Calculated properties

gaseous Nb(NH2)5, name: pentaamidoniobium by binary-encounter-Bethe (BEB) theory on G0W0 levels//ωB97X-D3(BJ) (remark: not checked against measurements) => peak total electron-impact ionization cross section 21.1 Å², electron energy at the peak of the ionization cross section 74 eV
gaseous Si(SiMe3)F3, name: trifluoro(trimethylsilyl)silane by binary-encounter-Bethe (BEB) theory on Hartree-Fock orbitals with an ωB97M-V threshold (remark: this method missed its lab check) => peak total electron-impact ionization cross section 15.9 Å²
gaseous Mn(allyl), name: (allyl)manganese by binary-encounter-Bethe (BEB) theory on G0W0 levels//ωB97X-D3(BJ) (remark: not checked against measurements) => peak total electron-impact ionization cross section 12.4 Å², electron energy at the peak of the ionization cross section 72 eV
gaseous BMe2(PH3), name: dimethyl(phosphine)boron by binary-encounter-Bethe (BEB) theory on Hartree-Fock orbitals with an ωB97M-V threshold (remark: this method missed its lab check) => peak total electron-impact ionization cross section 13.3 Å²
gaseous InCl(AsH3), name: (arsine)chloroindium by binary-encounter-Bethe (BEB) theory on Hartree-Fock orbitals with an ωB97M-V threshold (remark: this method missed its lab check) => peak total electron-impact ionization cross section 12.8 Å²
gaseous BiF2, name: bismuth difluoride by binary-encounter-Bethe (BEB) theory on G0W0 levels//ωB97X-D3(BJ) (remark: this method missed its lab check) => peak total electron-impact ionization cross section 6.60 Å²
gaseous WO2Me, name: methyldioxotungsten by binary-encounter-Bethe (BEB) theory on G0W0 levels//ωB97X-D3(BJ) (remark: not checked against measurements) => peak total electron-impact ionization cross section 11.1 Å², electron energy at the peak of the ionization cross section 82 eV
gaseous ZnCl(Me-amd), name: chloro(N,N'-dimethylacetamidinato)zinc by binary-encounter-Bethe (BEB) theory on G0W0 levels//ωB97X-D3(BJ) (remark: this method missed its lab check) => peak total electron-impact ionization cross section 20.9 Å²
gaseous SnMe2I, name: iododimethyltin by binary-encounter-Bethe (BEB) theory on Hartree-Fock orbitals with an ωB97M-V threshold (remark: this method missed its lab check) => peak total electron-impact ionization cross section 15.5 Å²
gaseous P(SH), name: (sulfanyl)phosphorus by binary-encounter-Bethe (BEB) theory on Hartree-Fock orbitals with an ωB97M-V threshold (remark: this method missed its lab check; a ground state's spin is unsure) => peak total electron-impact ionization cross section 7.74 Å²
gaseous HfCl4(NHMe2), name: tetrachloro(dimethylamine)hafnium by binary-encounter-Bethe (BEB) theory on G0W0 levels//ωB97X-D3(BJ) (remark: not checked against measurements) => peak total electron-impact ionization cross section 26.2 Å², electron energy at the peak of the ionization cross section 70 eV
gaseous SiEt, name: ethylsilicon by binary-encounter-Bethe (BEB) theory on Hartree-Fock orbitals with an ωB97M-V threshold (remark: this method missed its lab check) => peak total electron-impact ionization cross section 9.87 Å²